{"compound": "wurtzite GaN", "system": "pair made of a Fe substitutional on Ga and a N vacancy defect, charge +3, spin 5/2, about C3v symmetry, nucleus: Ga with 4 N at 1.91 to 2.00 Å and 1 Fe at 2.71 Å, 2.71 Å from the atom with the most spin, mean of 3 alike", "method": "r2SCAN on HSE06 geometries", "remark": "the sign means little, as η is near 1", "C_Q(⁶⁹Ga) [MHz]": 22.5}